DFT results

Formula; Symmetry; Method; Result
Zr2Ni2InSb; I-42d, #122; r2SCAN; "electronic contribution to the dielectric constant 20.9; ionic contribution to the dielectric constant 5.68; refr. index 4.57; optical anisotropy Δn 0.018; normal-incidence reflectance below the band gap 0.411; electronic polarizability αe 23.7 Å³ per formula unit"
SrHf(BO3)2; R-3, #148; r2SCAN; "average second-order on-site IFC of Sr atoms 95 N/m; average second-order on-site IFC of Hf atoms 394 N/m; average second-order on-site IFC of B atoms 622 N/m; average second-order on-site IFC of O atoms 328 N/m"